Simulation summary

1. B2Te5 [I4/m], Sb substituting for Te (4-fold site), 1 in 20: PBE (remark: doubtful: the moment doesn't fit the electron count, so bands are partly filled on this k-mesh) total magnetic moment per cell 0.834 μB, largest local spin magnetic moment μ_spin 0.284 μB
2. HfTiV2O8 [Cmm2, orthorhombic], neutral missing vanadium atom (Va_V) (site 2 of 2), cell size N_atoms = 24: PBEsol (remark: doubtful) total magnetic moment per cell 0.985 μB
3. LiC [Immm], N substituting for C, 1 in 16: HSE06 (remark: doubtful) total magnetic moment per cell 0.250 μB, largest local spin magnetic moment μ_spin 0.032 μB
4. gamma-lithium aluminum oxide, neutral missing Li atom (VLi), cell size N_atoms = 32: PBEsol total magnetic moment per cell 1 μB, largest local spin magnetic moment μ_spin 0.142 μB
5. In3P2As [Imm2, orthorhombic], Si dopant on an As site (SiAs), with 11.1% silicon: r2SCAN (remark: doubtful) total magnetic moment per cell 0.253 μB, largest local spin magnetic moment μ_spin 0.036 μB
6. Y2ScInN4 [R3m, rhombohedral], neutral missing Y atom (VY) (site 1 of 2), cell size N_atoms = 32: PBE (remark: doubtful: the moment doesn't fit the electron count, so bands are partly filled on this k-mesh) total magnetic moment per cell 0.503 μB, largest local spin magnetic moment μ_spin 0.119 μB
7. ZrSnS4 [P3m1, trigonal], Ga dopant on a Sn site (GaSn), substitution level 1/4: LDA (remark: doubtful) total magnetic moment per cell 0.348 μB, largest local spin magnetic moment μ_spin 0.032 μB
8. Mg3BN3 [P63/mmc, No. 194], Zn substitutional on B, 1 in 8: r2SCAN total magnetic moment per cell 1 μB, largest local spin magnetic moment μ_spin 0.121 μB
9. Sn2SSe3 [P-3m1, trigonal], Cl dopant on a Se site (ClSe) (site 3 of 3), with 5.56% chlorine: PBE+D3 (remark: doubtful) total magnetic moment per cell 0.002 μB, largest local spin magnetic moment μ_spin 0.000 μB
10. Lu2TaNbO8 [P2, monoclinic], neutral antisite Ta on the Lu sublattice (TaLu) (site 1 of 2), cell size N_atoms = 24: PBEsol total magnetic moment per cell 2 μB, largest local spin magnetic moment μ_spin 0.684 μB
11. Zr2N2S [P63/mmc, hexagonal], Sb dopant on a S site (SbS), substitution level 1/8: PBE (remark: doubtful) total magnetic moment per cell 0.215 μB, largest local spin magnetic moment μ_spin 0.047 μB
12. Fe2Co4InSb [R-3m, rhombohedral], Hg dopant on an In site (HgIn), substitution level 1/4: r2SCAN total magnetic moment per cell 47.02 μB, largest local spin magnetic moment μ_spin 3.171 μB
13. Ca2Mg4AsBi3 [P3m1, trigonal], In dopant on a Mg site (InMg) (site 3 of 4), with 8.33% indium: LDA (remark: doubtful) total magnetic moment per cell 0.318 μB, largest local spin magnetic moment μ_spin 0.035 μB
14. zinc-blende aluminum nitride, Cd dopant on an Al site (CdAl), substitution level 1/27: revPBE+D3 total magnetic moment per cell 1 μB, largest local spin magnetic moment μ_spin 0.144 μB
15. ScTaFe2 [Fm-3m], Al substituting for Fe, 1 in 16: PBEsol total magnetic moment per cell 0.141 μB, largest local spin magnetic moment μ_spin 0.049 μB
16. rhombohedral KNbO3 [R3m], Hf substituting for Nb, 1 in 7: PBE total magnetic moment per cell 0.990 μB, largest local spin magnetic moment μ_spin 0.081 μB
17. TiVO3 [R-3, rhombohedral], Hf dopant on a vanadium site (Hf_V), substitution level 1/8: PBEsol total magnetic moment per cell 1.008 μB, largest local spin magnetic moment μ_spin 1.528 μB
18. gamma-silicon nitride, Fe dopant on a Si site (FeSi) (6-fold site), with 16.7% iron: PBE total magnetic moment per cell 2 μB, largest local spin magnetic moment μ_spin 1.720 μB
19. Mg2ZnS3 [Immm, orthorhombic], Cu dopant on a Zn site (CuZn), substitution level 1/5: PBE (remark: doubtful) total magnetic moment per cell 1 μB, largest local spin magnetic moment μ_spin 0.360 μB
20. WS3 [P4/ncc], neutral S-on-W antisite, 32-atom cell: r2SCAN (remark: doubtful) total magnetic moment per cell 0.222 μB, largest local spin magnetic moment μ_spin 0.103 μB
21. BIBO (bismuth triborate), neutral missing B atom (VB) (4-fold site), cell size N_atoms = 30: PBEsol total magnetic moment per cell 3 μB, largest local spin magnetic moment μ_spin 0.611 μB
22. Ga2Al3P3As2 [Imm2], neutral P interstitial, 30-atom cell: PBEsol (remark: doubtful: the moment doesn't fit the electron count, so bands are partly filled on this k-mesh) total magnetic moment per cell 0.571 μB, largest local spin magnetic moment μ_spin 0.076 μB
23. In2Ga2AlAs5 [R3m, rhombohedral], neutral antisite Al on the As sublattice (AlAs) (next to 1 Al and 3 In), cell size N_atoms = 40: HSE06 (remark: doubtful) total magnetic moment per cell 0.500 μB, largest local spin magnetic moment μ_spin 0.059 μB
24. Zn2SSe [P3m1], P substituting for S (site 4 of 4), 8.33% P: PBEsol (remark: doubtful) total magnetic moment per cell 0.019 μB, largest local spin magnetic moment μ_spin 0.002 μB